Within DFT (PBEsol), Cd7S3Te4 (Imm2) is found to have a Debye temperature from elastic constants of 179.6 K.
Cs2SnCl4I2 (I4/mmm) was studied in DFT (PBEsol), where its Debye temperature from elastic constants equals 112.5 K.
LiCd2AlSe4 (I-4) was studied in DFT (PBEsol), where its Debye temperature from elastic constants equals 212.8 K.
Within PET-OMAD-S (machine-learned potential), ZrPdSn (P63mc) is found to have a Debye temperature from elastic constants of 285.3 K.